Calculated properties

compound	case	functional	remark	¹⁷O C_Q [MHz]
amorphous InGaZnO4 quenched at 3 K/ps	O atom (bonded to 1 In and 3 Zn at 1.92 to 2.12 Å), no defects, quench #4	r2SCAN with semicore states	such values missed their lab check; a learned potential made the glass	3.20